bare Ru(0001) vs. methylated a-SiO2 as a SiOCH model (2.8 nm⁻² Si-CH3, 1.4 nm⁻² OH), initial uptake of tricarbonyl(2,3-dimethylbutadiene)ruthenium after the inhibitor acetic acid (100 Pa; a layer with a one-molecule gap in each cell wherever it stays, which leaves SiOCH with none), precursor partial pressure 10 Pa
functional: transition-state theory on optB88-vdW//r2SCAN+rVV10 (no better than guessing on published processes)
remark: r2SCAN+rVV10 missed its lab check on sticking probabilities; first steps on ideal surfaces, not a film's selectivity; one patch of a glass that a learned potential made; the slab may have a lower form; this approach missed its lab check on selectivity; uptake on Ru(0001) is rough; uptake on SiOCH may be too low
log10 of the uptake rate ratio of Ru(0001) to SiOCH at 150 °C: -15.2